Task: estimate the SOGGA11 result for Cu3PS4 (copper thiophosphate) in P-43m.
Answer: density of states within about 0.4 eV of the Fermi level 0.232 states/eV per atom

Task: estimate the HSE result for Ga4PtRu3 in R-3m.
Answer: density of states within about 0.4 eV of the Fermi level 0.206 states/eV per atom